Computed values

Within transition-state theory on optB88-vdW//r²SCAN+rVV10, the reaction C5H9O2* + H2 → tBuCOOH + H* at a full inhibitor layer of pivalic acid (bound by tBuCOOH + OH* → C5H9O2* + H2O; 0.7 per nm²) on methylated amorphous SiO2 (a model of SiOCH), with 2.8 Si-CH3 and 1.4 OH per nm² (1.45 nm² cell, gas at 10 Pa) (remark: r2SCAN+rVV10 missed its lab check on layers' densities and losses; one patch of a glass that a learned potential made; the slab may have a lower form) is found to have an activation energy of the reaction from the adsorbed state, from the local Arrhenius slope at 250 °C of 1.84 eV, a log10 of the forward rate constant from the adsorbed state (s⁻¹) at 250 °C of -8.6, a log10 of the back-reaction rate constant in s⁻¹ at 250 °C of 3.9, a log10 of the first-order rate constant for desorption of the gaseous product in s⁻¹ at 250 °C of 12.8 and a log10 of the probability of reaction per gas-surface collision at 250 °C of -20.0.